First-principles data

PBE0-D3(BJ) on r²SCAN+rVV10 geometries gives the reaction Si-O + H2 → Si-H + H-O of one molecule with one Si-O bond in non-crystalline Al2SiO5 (one representative site, d(Si–O) = 1.61 Å, ∠Si–O–Si = 144°, attacked Si bound to 4 O, leaving O to 2 Si) (remark: the same calculation in r2SCAN+rVV10 missed its lab check on reaction energies; a learned potential made the glass; the search is unsure in glasses with a metal) a reaction energy relative to the gas-phase molecule and the pristine glass (negative = exothermic) of 1.46 eV.
optB88-vdW//rev-vdW-DF2 gives the reaction Ir(EtCp)(cod)* + O* → Ir(EtCp)* + cyclo[CH(O)CH2CH2CHCHCH2CH2CH]* on Ir(211) (cod: 1,5-cyclooctadiene) (remark: this method puts whole depositions too far uphill; an adsorbate's ring lies on the surface, and has nearly left its metal) a ΔE_rxn (species adsorbed separately) of -0.72 eV.